Simulation summary

gaseous OPh, name: phenoxyl radical; binary-encounter-Bethe (BEB) theory on Hartree-Fock orbitals with an ωB97M-V threshold; total electron ionization (EI) cross-section maximum 12.7 Å²
addition reaction OsO₄ + BH₃ → OsH(O)₃(BH₂O) in the gas phase; PW6B95-D3(BJ)//ωB97X-D3(BJ) (remark: not checked against measurements; DFT didn't confirm the whole path); singlet TS enthalpy at 298 K with respect to the isolated reactants (step 2 of 2) -15.8 kJ/mol